DFT results

According to GGA-PBE, LiV₃Se₆ (P3̄m1) has a density of states within about 0.2 eV of the Fermi level of 0.551 states/eV per atom, a spin polarisation near the Fermi level of -2.19 % and a largest spin moment on one atom of 0.974 μB.
At the GGA-PBEsol level, Ti₂TaVSi₄ (Pmmm) shows a density of states within about 0.2 eV of the Fermi level of 0.575 states/eV per atom.
At the r2SCAN+rVV10 level, AlBN₂ (P3̄m1) shows a density of states within about 0.2 eV of the Fermi level of 0.345 states/eV per atom.
At the r²SCAN level, GeGa2Se2Te2 (I-4m2) shows a density of states within about 0.2 eV of the Fermi level of 0.362 states/eV per atom.
According to r²SCAN, TaVS5 (I4mm) (at 6 GPa) has a density of states within about 0.2 eV of the Fermi level of 0.458 states/eV per atom.
According to GGA-PBE, InGaGe (P6₃/mmc) (at the lattice parameters of InAlGe) (remark: doubtful) has a density of states within about 0.2 eV of the Fermi level of 0.388 states/eV per atom.
At the GGA-PBEsol level, La₄TiCAs₄ (P6̄m2) (under 6 GPa) (remark: doubtful) shows a density of states within about 0.2 eV of the Fermi level of 0.329 states/eV per atom.
According to WC, LaRu₃Si₂ (P6/mmm) has a density of states within about 0.2 eV of the Fermi level of 0.926 states/eV per atom.